{"compound": "TaNb2Ti2Mo", "space_group": "Cmmm", "method": "MACE-MPA-0 (machine-learned potential)", "enthalpy of formation [eV/atom]": 0.02}
{"compound": "RbH2I", "space_group": "Pmmn", "method": "r2SCAN meta-GGA", "remark": "doubtful: it includes the strain energy of another functional's geometry", "enthalpy of formation [eV/atom]": -0.89}